Computed values

When rhombohedral InN₂Sc [#166] is calculated with PET-OMAD-S+D3(BJ) (machine-learned potential), the volume is 12 Å³ per atom.
When orthorhombic Al₂SnZr [#25] (-1% [100] uniaxial strain) is calculated with PET-OMat-S (machine-learned potential), the volume is 20 Å³ per atom.
When orthorhombic AlAsInP [#25] (uniaxial [100] strain of +2%, laterally clamped) is calculated with MS2, the hole mass (harmonic mean over directions) is 0.222 m_e.
When monoclinic AgAuPd₄Sn₄ [#6] (+3% shear, axes [100] and [010]) is calculated with DFT-r2SCAN, the density of states within about 0.2 eV of the Fermi level is 0.327 states/eV per atom, the energy relative to the unstrained cell is 0.943 meV/atom and the shear stress is 0.551 GPa.